Simulation summary

* FeNi2 (space group P4/mmm, tetragonal): phonons alone in PBEsol, with the spins held in order, at 300 K electronic mean free path ℓ (300 K, phonon scattering only) 58.8 nm, electron-phonon resistivity ρe-ph at T = 300 K 2.46 μΩ·cm
* Mn6Co5Ge (space group Cmmm): phonons alone in PBEsol, with the spins held in order, at 300 K electronic mean free path ℓ (300 K, phonon scattering only) 11.7 nm, electron-phonon resistivity ρe-ph at T = 300 K 22.71 μΩ·cm
* Fe8Co2Ga (space group C2/m): phonons alone in PBEsol, with the spins held in order, at 300 K electronic mean free path ℓ (300 K, phonon scattering only) 15.4 nm, electron-phonon resistivity ρe-ph at T = 300 K 12.39 μΩ·cm
* Fe3Co2 (space group R-3m): phonons alone in PBEsol, with the spins held in order, at 300 K electronic mean free path ℓ (300 K, phonon scattering only) 59.3 nm, electron-phonon resistivity ρe-ph at T = 300 K 2.47 μΩ·cm
* MnIr8 (space group I4/mmm, tetragonal): phonons alone in PBEsol, with the spins held in order, at 300 K electronic mean free path ℓ (300 K, phonon scattering only) 6.5 nm, electron-phonon resistivity ρe-ph at T = 300 K 11.67 μΩ·cm
* D03 Fe3Co (space group Fm-3m, cubic): phonons alone in PBEsol, with the spins held in order, at 300 K electronic mean free path ℓ (300 K, phonon scattering only) 23.4 nm, electron-phonon resistivity ρe-ph at T = 300 K 5.67 μΩ·cm